Calculated properties

Formula	Case	Theory	Remark	Result
F at an interstitial site in amorphous In-Ga-Zn oxide (In:Ga:Zn = 5:1:3 at. ratio)	-1 charge state, F as fluoride coordinated to three In atoms at 2.23, 2.27 and 2.32 Å	r2SCAN	a learned potential made the glass	highest harmonic wavenumber of the defect's atoms, with the host held 347 cm-1; Bader charge of that F -0.80 e
TiN(001)–amorphous Al<sub>2</sub>O<sub>3</sub>–TiN(001) junction with O added at an areal density of 5.2 nm⁻²	N atom (bonded to 6 Ti at 2.10 to 2.12 Å; 4.3 Å into the electrode from the electrode's outer plane) in a stack	PBEsol ΔSCF on r2SCAN geometries	atoms' shifts narrowly missed their lab check; one small model of the interface; the stack has a lower, rebuilt form	core-level N 1s binding energy (from the Fermi level, calibrated to one measured line) 397.50 eV; core-level N 1s binding-energy shift (relative to the mean line inside the electrode) 0.00 eV; initial-state part of the N 1s shift (relative to the mean line inside the electrode) 0.00 eV; final-state (screening) part of the N 1s shift (relative to the mean line inside the electrode) 0.00 eV
interstitial H in amorphous InGaZnO4 (cooled at 270 K/ps)	168-atom sample no. 5, Fermi level at the conduction band minimum, against ½H2	r2SCAN	a learned potential made the glass; not checked against measurements	formation energy at the most stable site (charge +1) -1.22 eV; formation energy at the most stable site (charge -1, counting only the hydride at -1) 0.44 eV
the gas-phase dissociative ionization e⁻ + AlHCl → AlH + Cl⁺ + 2 e⁻	-	r2SCAN-D4//ωB97X-D3(BJ)	not checked against measurements	thermochemical threshold energy at 0 K 17.02 eV